Calculated properties

Crystal	Symmetry	Case	Functional	Remark	Result
coincidence interface of Rh(111) with N-terminated TiN(111)	-	coincidence-site match of 16:13 surface cells, θ = 13.9°, TiN strain -0.4%, -0.4%	r2SCAN meta-GGA	this method missed its lab check; an idealized interface	adhesion work 2.13 J m-2
RuO₃* → RuO₂* + O* on Ru(0001) precovered with 9.8 O/nm²	-	1.02 nm² of surface per periodic cell	rev-vdW-DF2	this method puts whole depositions too far uphill	ΔE_r (each adsorbed species calculated separately) -0.26 eV
electron-impact cracking of CBr₃I gas to CBr₃⁺ + I + 2e⁻	-	-	B2GP-PLYP-D3(BJ)//ωB97X-D3(BJ)	this method's mean absolute error is over its lab check's limit	thermodynamic threshold energy at 0 K 9.43 eV
hexagonal Mg₂Ni	P6₂22, #180	relaxed using the r2SCAN functional	r2SCAN meta-GGA	-	(ρ₀λ)_a, constant mean free path 17.1 ×10⁻¹⁶ Ω m²; (ρ₀λ)_c, constant mean free path 11.8 ×10⁻¹⁶ Ω m²; resistivity-mean free path product ρλ in the constant-λ approximation (from the orientationally averaged conductivity) 14.9 ×10⁻¹⁶ Ω m²
monoclinic HfO₂(010) sandwiched between TiN(001) electrodes	-	O atom (bonded to 1 Hf at 1.93 Å, 1 Ti at 2.00 Å and 1 La at 2.18 Å; bonded to the added La; 1.9 Å into the monoclinic HfO2(010) from the electrode's outer plane) at La on Hf's site (2.8 Å into the monoclinic HfO2(010) from the electrode's outer plane) in a stack	r²SCAN ΔSCF	atoms' shifts narrowly missed their lab check; one small model of the interface; the stack has a lower, rebuilt form; the oxide's binding energies are probably too high	Fermi-level-referenced O 1s binding energy (calibrated with one measured line) 530.32 eV
low-density amorphous InGaZnO₄ (5.24 g/cm³)	-	O atom (bonded to 1 In, 1 Ga and 1 Zn at 1.87 to 2.10 Å), defect-free, melt-quenched sample 1	r²SCAN with semicore states	such values missed their lab check; a learned potential made the glass	¹⁷O quadrupole coupling constant (C_Q) 4.90 MHz
F_O in amorphous Ga-Zn oxide (Ga:Zn = 1:5)	-	averaged over 4 sites with the defect anion coordinated by 1 Ga and 2 Zn, E_F at the CBM, referenced to ½F₂ and ½O₂	HSE06 hybrid DFT	a learned potential made the glass; not checked against measurements	ΔE_f (charge +1) -0.54 eV
adatom of silicon on the Si–Ta-terminated (110) facet of Ta₂Si in the CuAl₂ structure	-	most stable termination, unreconstructed	GGA-PBEsol	not checked against measurements; this ideal face wouldn't be stable in equilibrium	effective formation energy, measured from the perfectly stoichiometric bulk crystal at 300 °C 0.14 eV
second TS of HF-promoted hydrolytic Si–N bond scission in aqueous Si(NH₂)₃-N(SiH₃)₂ (a molecular model of silicon nitride)	-	3 further explicit waters, etchant at 1 mol/L, associative path; at this point: 2 H transfers	ωB97M-V/SMD//B3LYP-D4	-	Wiberg bond index of the Si–N bond to the leaving group 0.65; intrinsic atomic orbital (IAO) charge on the Si center 1.70 e; q_IAO(leaving N) -1.34 e
SiH₃Cl adsorbed on the silicon-terminated (112) face of tetragonal MoSi₂ already covered with 12.1 oxygen atoms per square nanometer	-	1.24 nm² of surface per periodic cell	rev-vdW-DF2	this method missed its lab check on clean surfaces; the surface itself rearranges; the layer has a lower arrangement that the search missed; may include a further rebuilding of the surface	chemisorption or physisorption energy (negative if bound) -0.56 eV
gas-phase dissociative ionization e⁻ + InMe2(SiH3) → InMe(SiH3) + CH3⁺ + 2 e⁻	-	-	r²SCAN-D4//ωB97X-D3(BJ)	not checked against measurements	thermodynamic threshold energy at 0 K 12.54 eV
the gas-phase reaction Nb(OEt)5 + HF → NbF(OEt)4 + EtOH	-	-	transition-state theory on ωB97M-V//PBE0-D3(BJ)	not checked against measurements; the reactants first form a complex; a lower saddle may have been missed; the barrier from the reactants' complex may be much higher	log10 of the pseudo-first-order rate constant in s⁻¹ at 100 Pa of co-reactant and 200 °C 5.5; log10 of the pseudo-first-order rate constant in s⁻¹ at 100 Pa of co-reactant and 300 °C 4.9; log10 of the pseudo-first-order rate constant in s⁻¹ at 100 Pa of co-reactant and 400 °C 4.5
monoclinic hafnium oxide	P2₁/c, #14	Ti in an interstitial position (Tiᵢ), N↑ − N↓ equivalent to 0 μB at q = +4 and 1 μB at q = +3	HSE06 hybrid DFT	such barriers missed their lab check, and real ones can be far lower	non-radiative electron-capture barrier by Marcus theory, starting from charge state +4 0.89 eV
fluorine substituting for oxygen in amorphous indium gallium zinc oxide (In:Ga:Zn = 4:1:1)	-	charge +1, as a fluoride ion, with F bonded to In at 2.21 Å, In at 2.25 Å, In at 2.54 Å, In at 2.57 Å	r2SCAN meta-GGA	a learned potential made the glass	highest harmonic frequency from a partial Hessian of the defect atoms only 333 cm⁻¹; Bader charge of that F -0.81 e
gas-phase dissociation Rh(OMe)3 → Rh(OMe)2 + OCH3	-	-	CCSD(T)//ωB97X-D3(BJ)	not checked against measurements	ΔE_diss(0 K) 2.38 eV
OH-terminated α-cristobalite SiO₂(101), 4.9 single SiOH/nm²	-	reaction O-Hf(C5H5)(OH)2* + H2O → O-Hf(OH)3* + CpH (co-reactant's ligand exchange; following O-H* + HfCp(NMe2)3 → O-Hf(C5H5)(NMe2)2* + HNMe2 and then O-Hf(C5H5)(NMe2)2* + H2O → O-Hf(C5H5)(NMe2)(OH)* + HNMe2 and then O-Hf(C5H5)(NMe2)(OH)* + H2O → O-Hf(C5H5)(OH)2* + HNMe2; the grafted Hf is bonded to one O of the surface), cell cross-section 1.63 nm² parallel to the surface	transition-state theory on ωB97M-V//r²SCAN+rVV10	r2SCAN+rVV10 missed its lab check on barriers; a higher saddle may lie on the way	base-10 logarithm of the rate constant (s⁻¹) at 300 °C, with the adsorbed state as the initial state 1.7; base-10 logarithm of the rate constant (s⁻¹) at 400 °C, with the adsorbed state as the initial state 3.3
antipolar orthorhombic Hf₀.₅Zr₀.₅O₂ (space group Pbca) in which aluminum and gallium substitute for 3.12% and 3.12% of the cations, respectively, and 1.56% of the oxygen sites are left empty to compensate	-	cell and ions relaxed to zero stress, single Hf₁₅Zr₁₅AlGaO₆₃ SQS cell	HSE06 on r²SCAN+rVV10 geometries	not checked against measurements	calculated bandgap energy (counting any defect levels) 5.30 eV
vapor-phase elimination of atomic Cl from HfCl₄(NH₃) to give HfCl₃(NH₃)	-	-	B2GP-PLYP-D3(BJ)//ωB97X-D3(BJ)	not checked against measurements	ΔE_diss(0 K) 5.23 eV
the gas-phase reaction Ga(tBu)3 → GaH(tBu)2 + Me2C=CH2	-	-	transition-state theory on CCSD(T)//PBE0-D3(BJ)	not checked against measurements	log10 of the high-pressure-limit rate constant in s⁻¹ at 200 °C -2.7; log10 of the high-pressure-limit rate constant in s⁻¹ at 300 °C 0.1; log10 of the high-pressure-limit rate constant in s⁻¹ at 400 °C 2.1
vapor-phase elimination of atomic I from HfI₄ to give HfI₃	-	-	CCSD(T)//ωB97X-D3(BJ)	not checked against measurements	ΔE_diss(0 K) 3.66 eV
decomposition of adsorbed Al(CH₃CH(CH₃)O)(C₂H₅) to adsorbed Al(C₂H₅) and CH₃CH(CH₃)O fragments on the Al-terminated (110) surface of γ-TiAl	-	-	harmonic transition-state theory on r²SCAN+rVV10//rev-vdW-DF2	the same calculation in rev-vdW-DF2 missed its lab check on barriers; the slab's lower magnetic state isn't used	decadic logarithm of the forward rate coefficient in s⁻¹ at 200 °C 5.8; decadic logarithm of the forward rate coefficient in s⁻¹ at 300 °C 7.0; decadic logarithm of the forward rate coefficient in s⁻¹ at 400 °C 7.8; log10 of the reverse rate coefficient in s⁻¹ per surface site at 300 °C, for unit coverages of the reacting species 8.2
amorphous Ga-Zn oxide (Ga:Zn = 1:2)	-	Ga atom (bonded to 4 O; 3.77 Å from the defect) at an O vacancy (charge +2; the missing O was bonded to 1 Ga and 3 Zn; nearest metals Ga at 2.1 Å, Zn at 2.2 Å, Zn at 2.4 Å, Zn at 3.1 Å and Zn at 3.1 Å)	r2SCAN meta-GGA	such values missed their lab check; a learned potential made the glass	⁷¹Ga C_Q 21.1 MHz; electric field gradient asymmetry parameter 0.44
Mo(110) (clean surface)	-	N atom (in C6H18N3Ti; bonded to 2 C and Ti) of the adsorbed product of the step Ti(NMe2)4 → Ti(NMe2)3* + NMe2*, adsorbed at an areal density of 0.89/nm²	r²SCAN+rVV10	the product may have lower forms	length of the shortest nitrogen–carbon bond 1.44 angstrom; longest N–C bond 1.45 angstrom; nitrogen–titanium bond length 1.91 angstrom; vertical distance above the highest heavy atom of the adsorbate-free surface 3.7 angstrom
amorphous indium-zinc oxide (1:2 In:Zn)	-	Zn atom (bonded to 4 O; 3.47 Å from the defect) at interstitial H (charge -1; as a hydroxyl; nearest metals Zn at 2.5 Å, Zn at 2.5 Å, Zn at 2.7 Å, In at 2.9 Å and Zn at 3.1 Å)	r2SCAN meta-GGA	such values missed their lab check; a learned potential made the glass; it may ionize in a larger cell; metals trap two of the electrons, and in HSE06 such forms are almost never as stable as charge +1; includes a lasting rearrangement of the glass	⁶⁷Zn C_Q -11.7 MHz; electric field gradient asymmetry parameter 0.74